* SmI$_3$·9H$_2$O in #59: derived from HSE06+D3, and from the Bethe-Salpeter equation (on r2SCAN's bands, from G0W0's gap), with any spin-orbit correction photon energy of the first bright exciton, with its try's spin-orbit shift 5.97 eV
* Ga4 O9 Sr3 in #2: derived from HSE06, and from the Bethe-Salpeter equation (on r2SCAN's bands, from G0W0's gap), with any spin-orbit correction photon energy of the first bright exciton, with its try's spin-orbit shift 5.05 eV
* H7 Mg2 Sm1 in #92: derived from HSE06+D3, and from the Bethe-Salpeter equation (on r2SCAN's bands, from G0W0's gap), with any spin-orbit correction photon energy of the first bright exciton, with its try's spin-orbit shift 4.10 eV
* (CH9N6)(C2H3O2N6) in P-1: derived from HSE06+D3, and from the Bethe-Salpeter equation (on r2SCAN's bands, from G0W0's gap), with any spin-orbit correction photon energy of the first bright exciton, with its try's spin-orbit shift 4.96 eV
* Br4 Na1 Nd1 in #2, gap: G0W0: derived from HSE06, and from the Bethe-Salpeter equation (on r2SCAN's bands, from G0W0's gap), with any spin-orbit correction photon energy of the first bright exciton, with its try's spin-orbit shift 5.21 eV
* Cl6 Li1 Rb2 Sc1 in #225: derived from HSE06, and from the Bethe-Salpeter equation (on r2SCAN's bands, from G0W0's gap), with any spin-orbit correction photon energy of the first bright exciton, with its try's spin-orbit shift 5.88 eV
* karrooite (magnesium dititanate): derived from the Bethe-Salpeter equation (on r2SCAN's bands, from G0W0's gap), with any spin-orbit correction photon energy of the first bright exciton, with its try's spin-orbit shift 4.47 eV
* B1 magnesium oxide: derived from the Bethe-Salpeter equation (on r2SCAN's bands, from G0W0's gap), with any spin-orbit correction photon energy of the first bright exciton, with its try's spin-orbit shift 7.67 eV
* Bi1 O9 Ta3 in #11: derived from HSE06, and from the Bethe-Salpeter equation (on r2SCAN's bands, from G0W0's gap), with any spin-orbit correction photon energy of the first bright exciton, with its try's spin-orbit shift 4.24 eV
* Ge2 Hf1 O6 in #15: derived from HSE06, and from the Bethe-Salpeter equation (on r2SCAN's bands, from G0W0's gap), with any spin-orbit correction photon energy of the first bright exciton, with its try's spin-orbit shift 6.53 eV
* cubic scandium oxide: derived from the Bethe-Salpeter equation (on r2SCAN's bands, from G0W0's gap), with any spin-orbit correction photon energy of the first bright exciton, with its try's spin-orbit shift 6.23 eV
* Ge1 O6 Te1 Zn1 in #149: derived from HSE06, and from the Bethe-Salpeter equation (on r2SCAN's bands, from G0W0's gap), with any spin-orbit correction photon energy of the first bright exciton, with its try's spin-orbit shift 4.49 eV
* (C$_6$H$_{16}$O$_2$N$_4$)F$_2$ in #14, gap: G0W0: derived from HSE06+D3, and from the Bethe-Salpeter equation (on r2SCAN's bands, from G0W0's gap), with any spin-orbit correction photon energy of the first bright exciton, with its try's spin-orbit shift 5.82 eV
* Na3 O12 P1 Si2 Ti2 in #9: derived from HSE06, and from the Bethe-Salpeter equation (on r2SCAN's bands, from G0W0's gap), with any spin-orbit correction photon energy of the first bright exciton, with its try's spin-orbit shift 4.85 eV
* Na2Ti6O13 in C2/m: derived from the Bethe-Salpeter equation (on r2SCAN's bands, from G0W0's gap), with any spin-orbit correction photon energy of the first bright exciton, with its try's spin-orbit shift 4.01 eV
* ZnSb$_2$O$_4$ (zinc antimonite) in #135: derived from HSE06, and from the Bethe-Salpeter equation (on r2SCAN's bands, from G0W0's gap), with any spin-orbit correction photon energy of the first bright exciton, with its try's spin-orbit shift 4.02 eV
* In4 O9 Sc2 in #165: derived from HSE06, and from the Bethe-Salpeter equation (on r2SCAN's bands, from G0W0's gap), with any spin-orbit correction photon energy of the first bright exciton, with its try's spin-orbit shift 4.43 eV
* RbPO3 in Pnma: derived from HSE06, and from the Bethe-Salpeter equation (on r2SCAN's bands, from G0W0's gap), with any spin-orbit correction photon energy of the first bright exciton, with its try's spin-orbit shift 7.37 eV